First-principles data

When R-stacked bilayer MoS2 sliding from the AbA BcB to the AbA CaC configuration (-1% in-plane biaxial strain, sites labeled bottom to top, uppercase for anions and lowercase for cations) is calculated with rev-vdW-DF2 (remark: not checked against measurements; this method probably binds layers somewhat too strongly), the interlayer binding energy is 22.61 meV/Å², the sliding barrier is 15.57 meV per unit cell and the sliding barrier per area is 1.833 meV/Å². We ran optB86b-vdW on a 5-layer stack of WSe2 in AbA BcB CbC BcB CaC stacking (sites lettered from the bottom, anions in capitals) (remark: not checked against measurements; sensitive to the choice of valence shells) and found that its interlayer binding energy (per interface) is 25.13 meV/Å². We ran LDA on a 6-layer stack of BN in Ab Ca Ab Bc Ca Ab stacking (site order: bottom to top, uppercase = anion) (remark: not checked against measurements; the LDA lacks long-range dispersion) and found that its interlayer binding energy (per interface) is 10.28 meV/Å².